Computed values

tetragonal Ga1 Pd1 Rh1 Sc1 [I-4m2, no. 119] was studied in r2SCAN meta-GGA, where its G equals 61.6 GPa, its modulus of elasticity in tension equals 164 GPa, its Poisson's ratio equals 0.33, its volumetric mass density equals 8.79 g/cc, its inverse volume compressibility equals 161 GPa and its Ranganathan–Ostoja-Starzewski anisotropy index equals 1.1.